First-principles data

Task: estimate the rev-vdW-DF2 result for substitutional Ru at a site 3.0 Å below the Mo(100) surface (remark: this method missed its lab check on pure metals).
Answer: substitution energy (Ru taken from solid Ru, Mo returned to solid Mo) 0.61 eV and segregation energy (from the like site 4.6 Å deep, negative if this site is favored) 0.21 eV

Task: estimate the r2SCAN meta-GGA result for an In atom (with a share of the trapped electrons; neighbours O at 2.13, 2.18, 2.25 and 2.30 Å; nearest metal In at 2.84 Å; 4.41 Å from the defect) at interstitial H (charge -1; as a hydroxyl; nearest metals In at 2.4 Å, In at 2.5 Å, In at 2.8 Å, In at 2.9 Å and In at 2.9 Å) in amorphous 4:1:1 indium-gallium-zinc oxide (remark: not checked against measurements; a learned potential made the glass; it may ionize in a larger cell; metals trap two of the electrons, and in HSE06 such forms are almost never as stable as charge +1; includes a lasting rearrangement of the glass; without the cell's charged background, about 0.2 eV higher per unit of positive charge; with the core hole its sign may differ).
Answer: initial-state In 1s binding-energy shift (relative to its element's mean in the defect-free film) 0.43 eV and initial-state In 1s binding-energy shift (relative to the same atom without the defect) 0.37 eV

Task: estimate the r2SCAN meta-GGA result for F_i in amorphous InGaZnO4 generated with a cooling rate of 3 K/ps (at a site where it rests at charge -1 as a fluoride ion, with F bonded to In at 2.17 Å, In at 2.23 Å, Zn at 2.47 Å, Fermi level at the conduction band minimum, against ½F2) (remark: a learned potential made the glass; not checked against measurements; one site in one model).
Answer: formation energy (charge -1) -3.02 eV

Q: What does r2SCAN-D4//ωB97X-D3(BJ) give for the gas-phase dissociative electron attachment e⁻ + AlMe(NEtMe) → AlMe + NEtMe⁻ (remark: not checked against measurements)?
A: The thermochemical threshold energy at 0 K is 1.96 eV.

Q: What does HISS give for nitrogen incorporated in place of oxygen in an amorphous In-Zn-O network (In-to-Zn ratio of 2 to 1) (at an O site originally bonded to In at 2.05 Å, In at 2.10 Å, In at 2.20 Å, In at 2.34 Å, Fermi level at the conduction band minimum, against ½N2 and ½O2) (remark: a learned potential made the glass; not checked against measurements, and a related check on crystals missed; a single hole may be bound too weakly; one site in one model)?
A: The formation energy (charge 0) is 5.28 eV.

Task: estimate the r2SCAN + transition-state theory with a kT/h prefactor result for O vacancy in the vicinity of the a-SiO2/a-HfO2 interface (2.7 Å into the amorphous HfO2 from interface 1, total charge +1, reaction: H in the O vacancy → the vacancy + H on a nearby anion) (remark: one path at one site in one model; not checked against measurements).
Answer: log10 of the zero-point-corrected forward rate per second (at 125 °C) -28.6, log10 of the zero-point-corrected forward rate per second (at 400 °C) -11.4, log10 of the zero-point-corrected reverse rate per second (at 125 °C) 9.7 and log10 of the zero-point-corrected reverse rate per second (at 400 °C) 11.2

Q: What does ωB97M-V/SMD//B3LYP-D4 with 12 explicit outer waters give for the [Pt(NH3)(OH)(H2O)2]⁺ cation in water (square planar, singlet)?
A: The total intrinsic atomic orbital charge on the outer waters is 0.24 e.

Task: estimate the B3LYP-D4/C-PCM with no outer waters result for [Zn(C10H12N2O8)]2- (solvent: water) (distorted octahedral, singlet, ligand bound by 2 amine N and 4 carboxyl O; ligand, in any protonation state: ethylenediaminetetraacetate).
Answer: highest harmonic wavenumber 3121 cm-1

Task: estimate the HSE06 ΔSCF on r2SCAN+rVV10 geometries result for a surface O atom (bonded to 3 Ge; 3.7 Å below the surface's top heavy atom; one of 6 alike) of fluorinated rutile GeO2(110) surface (5.6 terminal F/nm², 5.6 bridging F/nm²) (remark: its lab check passed, but had no case like this).
Answer: core-level O 1s binding energy (from the vacuum level, calibrated to one measured line) 539.26 eV and core-level O 1s binding-energy shift (relative to the substrate's own line) -0.15 eV

Q: What does LAK on r2SCAN geometries give for an O atom (bonded to 1 In and 4 Zn; to 4 Zn without the defect; 2.51 Å from the defect) at interstitial H (charge -1; as H on metal; nearest metals Zn at 1.6 Å, Zn at 1.9 Å, Zn at 2.4 Å, Zn at 2.4 Å and Zn at 2.9 Å) in amorphous In-Zn oxide (In:Zn = 1:5) (remark: such values missed their lab check; a learned potential made the glass; usually not the lowest form at this charge)?
A: The quadrupole coupling C_Q of ¹⁷O is 0.74 MHz.

Q: What does r2SCAN on r2SCAN+rVV10 geometries give for a slab model of the orthorhombic Pca21 HfO2 (001) surface (free-standing, 4 cation layers) (polar axis c, with 2 H2O taken up on each face per 26 Å² cell) (remark: not checked against measurements)?
A: The energy of the crystal that it was cut from relative to the bulk monoclinic (P21/c) phase is 61.7 meV per cation.

Task: estimate the r2SCAN+rVV10 result for one Pd atom on free-standing graphene with a single C vacancy (remark: not checked against measurements; leaving the opening costs more).
Answer: barrier to pass through the sheet from where it lands 3.29 eV

Q: What does r2SCAN meta-GGA give for a nearest-neighbor Sn_Ga–V_Ga pair in beta-Ga2O3 (in the lowest form on its migration path) (remark: depends on the cell's size; not checked against measurements)?
A: The lowest principal value of the elastic dipole (positive if it expands the crystal) (charge -2, Fermi level at the valence band top) is -1.0 eV, the middle principal value of the elastic dipole (positive if it expands the crystal) (charge -2, Fermi level at the valence band top) is 8.1 eV and the highest principal value of the elastic dipole (positive if it expands the crystal) (charge -2, Fermi level at the valence band top) is 17.5 eV.

Q: What does RPBE//r2SCAN+rVV10 give for the ligand transfer F* + AlCl(CH3)2 → Cl* + AlF(CH3)2, which hands Cl to a top Si atom (originally bonded to 3 O and 1 F) on α-cristobalite SiO2(101) with 4.9 × 10¹⁴ F atoms per cm² (1.63 nm² cell) (remark: not checked against measurements; the by-product is still bonded)?
A: The reaction energy (from the separated reactants to the adsorbed products, before desorption) is 1.04 eV and the desorption energy of the gaseous product is -0.73 eV.

Task: estimate the r2SCAN meta-GGA result for W replacing In, plus added H, near the interface of an amorphous Al2O3 layer on amorphous In3GaZn2O8 (6.5 Å into the amorphous In3GaZn2O8 from interface 1) (remark: one site in one model; not checked against measurements).
Answer: binding energy (positive if bound) relative to interstitial H 5.3 Å into the amorphous In3GaZn2O8 (Fermi level at the VBM of amorphous In3GaZn2O8) -1.27 eV, binding energy (positive if bound) relative to interstitial H 5.3 Å into the amorphous In3GaZn2O8 (Fermi level at mid-gap of amorphous In3GaZn2O8) -1.27 eV and binding energy (positive if bound) relative to interstitial H 5.3 Å into the amorphous In3GaZn2O8 (Fermi level at the CBM of amorphous In3GaZn2O8) -1.27 eV

Q: What does HISS + transition-state theory with a kT/h prefactor give for a Si_3≡C• defect near the interface of SiO2 on the polar faces of 4H-SiC (0.8 Å into the 4H-SiC from interface 2, the C face, (000-1), of 4H-SiC against SiO2, total charge 0, reaction: C• + H2O → C-OH + H) (remark: one path at one site in one model; the released atom ends up bonded, not free; an end point may not be fully relaxed; not checked against measurements)?
A: The log10 of the zero-point-corrected reverse rate per second (at 125 °C) is 1.8 and the log10 of the zero-point-corrected reverse rate per second (at 400 °C) is 6.6.

Task: estimate the rev-vdW-DF2 result for Ti_W–H_ad complex in free-standing monolayer 2H-WS2 (remark: the same atoms are lower as another defect; a lower bound, as the guest's own compounds aren't counted; not checked against measurements).
Answer: formation energy when neutral (W-rich, with Ti from hcp Ti and H from H2 gas) 0.03 eV and formation energy when neutral (S-rich, with Ti from hcp Ti and H from H2 gas) -2.46 eV

Task: estimate the ωB97M-V//ωB97X-D3(BJ) result for the gas-phase dissociation CuCp(NMe3)⁺ → CuCp⁺ + NMe3 (remark: not checked against measurements).
Answer: dissociation energy at 0 K 2.35 eV

Q: What does r2SCAN meta-GGA give for substitutional bismuth on the aluminum site in wurtzite AlN (#186)?
A: The unpaired electrons (charge +2) is 0.0, the unpaired electrons (charge +1) is 1, the unpaired electrons (charge 0) is 0.0, the unpaired electrons (charge -1) is 1, the unpaired electrons (charge -2) is 0.0 and the local moment on the Bi atom (charge +1, in its PAW sphere) is 0.06 μB.

Task: estimate the ωB97M-V//PBE0-D3(BJ) result for the gas-phase reaction Al(CH3CH(CH3)O)(N(CH3)2)2 → Al(CH3CH(CH2)O)(N(CH3)2) + HN(CH3)2 (remark: this method missed its lab check on main-group barriers; the saddle lies below the separated products).
Answer: activation enthalpy at 298 K (one step) 162.8 kJ/mol

Q: What does RPBE on rescaled r2SCAN geometries give for Os (P63/mmc, No. 194) (remark: not checked against measurements)?
A: The bulk ballistic conductance per area at 300 K (along [2-1-10]) is 1.17 ×10¹⁵ S/m².

Task: estimate the ωB97M-V/SMD//B3LYP-D4 result for the third transition state in the aqueous cleavage of the P-O bond of PO(OH)2-OPO(OH)2 (a cluster model of phosphosilicate glass) by HF (3 further explicit waters, etchant at 1 mol/L, associative path; at this point: P-O breaks and H transfer).
Answer: P-O Wiberg bond order (bond to the leaving group) 0.25, intrinsic atomic orbital charge on the central P 2.31 e and intrinsic atomic orbital charge on the leaving O -1.05 e

Q: What does one-shot HSE06 on r2SCAN+rVV10 orbitals and geometries give for a free-standing Hf0.5Zr0.5O2 slab (parent phase: monoclinic P21/c, orientation: (100), cation layers: 8) (Hf and Zr in alternate planes, bare) (remark: this method missed its lab check; the k-mesh can miss a band edge)?
A: The ionisation energy (from the bulk band edge, mean of both faces) is 8.55 eV.

Q: What does optB88-vdW//rev-vdW-DF2 give for the reaction SiH2Cl2* → SiHCl2* + H* on Si-terminated ZrSi2(021) (axes c < a < b) (remark: not checked against measurements)?
A: The reaction energy (each species adsorbed separately) is -1.15 eV.

Task: estimate the DD-RSH-CAM result for the point defect B_Al in YAl3N4 (Cm, No. 8) (an ordered alloy, on the 2a site with 4 N neighbours at a mean 1.92 Å) (remark: this charge state isn't settled).
Answer: distance from the B atom to its nearest neighbour, N (charge +4) 1.44 Å, displacement of the B atom from the lattice site (charge +4) 0.40 Å, distance from the B atom to its nearest neighbour, N (charge +3) 1.46 Å, displacement of the B atom from the lattice site (charge +3) 0.35 Å, distance from the B atom to its nearest neighbour, N (charge +1) 1.46 Å and displacement of the B atom from the lattice site (charge +1) 0.75 Å

Task: estimate the r2SCAN+rVV10 result for dicobalt hexacarbonyl tert-butylacetylene adsorbed on hydroxylated anatase TiO2(001), with 4.7 terminal OH per nm² (coverage 0.78 per nm², intact) (remark: the real surface's reconstruction is left out).
Answer: net Bader charge on the adsorbate -0.01 e and vacuum level shift on adsorption 0.00 eV

Q: What does r2SCAN+rVV10 give for OH-covered bixbyite-type In2O3(111) with 3.4 nm⁻² bridge-bonded OH, after one-for-one F-for-OH exchange of 3.4 OH nm⁻² (1.78 nm² cell)?
A: The highest occupied level of the slab (relative to vacuum) is -7.27 eV and the lowest unoccupied level of the slab (relative to vacuum) is -5.50 eV.

Q: What does PBE0-D3(BJ)//ωB97X-D3(BJ) give for the dissociative attachment of a free electron to HfCl3I (gas phase, products HfCl3⁻ and I) (remark: not checked against measurements)?
A: The thermochemical threshold energy at 0 K is 2.50 eV.

Task: estimate the rev-vdW-DF2 result for atomic Cl adsorbed on Co/Si-terminated CoSi(100).
Answer: zero-point energy change on adsorption 0.03 eV, net Bader charge on the adsorbate -0.65 e, work function change on adsorption (one adsorbate per 1.17 nm²) 0.15 eV and highest harmonic wavenumber of the adsorbate 245 cm-1

Task: estimate the r2SCAN meta-GGA result for the V_C–O complex in Ti2AlC (P63/mmc, No. 194) (O next to 6 Ti, including the vacancy's formation, O taken from H2O with release of H2, removed C referred to the pure element) (remark: not checked against measurements).
Answer: solution energy (without zero-point energy) -1.14 eV and solution energy (with zero-point energy) -1.36 eV

Task: estimate the LAK result for K4P3 (Cmcm, No. 63) (r2SCAN structure, axes a < b < c) (remark: without dispersion, so weakly bound layers or chains may lie too far apart).
Answer: ballistic conductance per area (across the (001) plane) 0.0553 ×10¹⁵ S/m², ballistic conductance per area (across the (100) plane) 0.184 ×10¹⁵ S/m², ballistic conductance per area (across the (010) plane) 0.0236 ×10¹⁵ S/m², ballistic conductance per area (across the (110) plane) 0.168 ×10¹⁵ S/m², ballistic conductance per area (across the (101) plane) 0.174 ×10¹⁵ S/m² and ballistic conductance per area (across the (011) plane) 0.0373 ×10¹⁵ S/m²

Task: estimate the r2SCAN meta-GGA result for Ge-substituted Pca2₁ Hf0.5Zr0.5O2, 6.25% of cation sites ((001) film at -2% biaxial strain, one quasi-random Hf15Zr15Ge2O64 cell) (remark: not checked against measurements).
Answer: lattice constant a 5.196 Å, lattice constant b 4.928 Å and lattice constant c 5.126 Å